According to r²SCAN+U+rVV10, AgMn5Cl12 (C2/m) has a field gradient Vzz (Ag) of 13.1 ×10²¹ V/m² and a field gradient's asymmetry (Ag) of 0.03.

According to r²SCAN+U+rVV10, vanadium(III) oxybromide (Pmmn) has a field gradient Vzz (V) of 5.35 ×10²¹ V/m², a field gradient's asymmetry (V) of 0.96, a quadrupole coupling size (V) of 6.72 MHz, a highest NQR line (V) of 1.30 MHz, a field gradient Vzz (O) of 1.86 ×10²¹ V/m² and a field gradient's asymmetry (O) of 0.14.

According to r²SCAN, SrMgPd (P4/nmm) has a field gradient Vzz (Sr) of 1.46 ×10²¹ V/m², a field gradient's asymmetry (Sr) of 0.00, a quadrupole coupling size (Sr) of 10.8 MHz, a highest NQR line (Sr) of 1.79 MHz, a field gradient Vzz (Mg) of 0.20 ×10²¹ V/m² and a field gradient's asymmetry (Mg) of 0.00.

At the r²SCAN level, V4Pd5 (I4/mmm) shows a field gradient Vzz (V) of 1.35 ×10²¹ V/m², a field gradient's asymmetry (V) of 0.04, a quadrupole coupling size (V) of 1.70 MHz and a highest NQR line (V) of 0.365 MHz.